DFT results

Compound & Symmetry & Case & Method & Remark & Result \\
\hline
rhombohedral TaS$_2$H & R3m, rhombohedral & neutral Ta-site vacancy (VTa), pure-element reservoirs, 28-atom supercell & r2SCAN+D3(BJ) & - & formation enthalpy 10.26 eV \\
Hf2CN4 & P-3m1 & - & PBEsol & - & CBM effective mass 1.06 m0 \\
cubic WAl$_{12}$ & Im$\bar{3}$, cubic & Hg substitutional on Al (HgAl), 1 out of 24 & TM & doubtful: it includes the strain energy of another functional's geometry & substitution energy 0.78 eV \\
orthorhombic Rb$_2$AgTaS$_4$ & Fddd, orthorhombic & (010) face, 13.5 Å slab & HSE06 & - & mean nearest-neighbour distance 2.581 Å; film thickness t from the outermost nuclear positions 12.51 Å; smallest interatomic separation 2.268 Å \\
Ta2RuCo5 & Cmmm & Ag substituting for Ru, 1 in 4 & r2SCAN & - & a-axis length 7.349 Å; unit-cell parameter b 7.290 Å; c-axis lattice parameter 3.665 Å; doped-site bond distance d$_{avg}$, averaged over the 12 nearest neighbours 2.640 Å; per-atom volume change ΔV/V$_0$ 0.636 % \\
BaAu2Ga2 & I4/mmm & (100) surface, 6.8 Å film & r2SCAN & - & vacuum work function 3.28 eV \\
PdGeBi & C2/m & - & MACE-MPA-0 (machine-learned potential) & - & lowest ω$_{opt}$(Γ) (< 0 if imaginary) 49.07 cm^-1 \\
tetragonal Ir$_3$Ni$_4$ & I4/mmm, tetragonal & Pt substitutional on Ir (PtIr) (next to 8 Ir and 4 Ni), 1 out of 15 & HSE06 & - & substitution energy 0.02 eV \\
BiSb5Se2Te7 & P3m1 & neutral Te-on-Sb antisite (site 4 of 5), 45-atom cell & r2SCAN+D3(BJ) & - & average outward relaxation of the first-neighbor shell around the defect 0.010 Å; max. displacement of host atoms 0.056 Å \\
triclinic Ir$_3$Zn$_7$ & P$\bar{1}$, triclinic & Al substitutional on Zn (AlZn) (site 4 of 4), 1 out of 21 & r2SCAN & - & density of electronic states g(E) within roughly 0.4 eV on either side of the Fermi level 0.309 states/eV per atom \\
monoclinic Mo$_2$Ru$_3$Si$_3$Ge$_2$ & P2/m, monoclinic & - & r2SCAN & - & a-axis length 6.752 Å; unit-cell parameter b 2.934 Å; c-axis lattice parameter 6.792 Å \\
rhombohedral FePtPdNi & R3m, rhombohedral & - & HSE06 & - & net magnetization 1.20 μB/atom \\
Ga3As2Sb & P31m & Te substituting for As (site 2 of 2), 1 in 12 & SCAN+rVV10 & doubtful: it includes the strain energy of another functional's geometry & substitution energy 0.68 eV \\
orthorhombic Mg$_6$Zn$_2$SeS$_5$Te$_2$ & Fmm2, orthorhombic & - & LMBJ & - & CBM effective mass 0.32 m0 \\
orthorhombic La$_4$Pt$_3$Cu & Pmm2, orthorhombic & neutral Pt-site vacancy (VPt) (site 1 of 3), 32-atom supercell & HSE06 & - & density of electronic states g(E) within roughly 0.4 eV on either side of the Fermi level 0.692 states/eV per atom \\
monoclinic PtAg$_2$Cu$_5$ & Cm, monoclinic & - & r2SCAN & - & density of electronic states g(E) within roughly 0.4 eV on either side of the Fermi level 0.308 states/eV per atom \\
α-dimagnesium tricarbide & - & (100) face, 13.2 Å slab & HSE06 & - & surface energy 1.44 J/m2 \\
orthorhombic Mn$_3$Ga$_2$Al & Cmmm, orthorhombic & - & PBEsol+DMFT & - & highest long-lived on-site d-electron moment in the paramagnetic (PM) phase 2.735 μB; maximum instantaneous local moment of a d shell 3.092 μB \\
Zr5NbB5 & C2/m & - & HSE06 & - & density of electronic states g(E) within roughly 0.4 eV on either side of the Fermi level 0.364 states/eV per atom \\
trigonal Ga$_5$AlN$_5$As & P3m1, trigonal & neutral interstitial Al (Al$_{\mathrm{i}}$), pure-element reservoirs, 48-atom supercell & OFR2 & doubtful: it includes the strain energy of another functional's geometry & formation enthalpy 1.28 eV \\
tetragonal TiMoCu & P4/nmm, tetragonal & (100) face, 7.8 Å slab & r2SCAN & - & mean nearest-neighbour distance 2.567 Å; film thickness t from the outermost nuclear positions 6.108 Å; smallest interatomic separation 2.473 Å \\
monoclinic NaO$_2$Br & P2$_1$/c, monoclinic & (010) face, 17.0 Å slab & HSE06 & - & ionization potential (IP) 5.47 eV \\
triclinic In$_2$Ta$_2$CO$_7$ & P1, triclinic & middle impurity pair & r2SCAN & doubtful: the reference from which the result counts may be unsound & energy of the pair relative to the two isolated defects -0.150 eV \\
Rb3KZn2Pb2 & Pm & - & PBEsol & - & average volume per atom 38.3 Å³/atom \\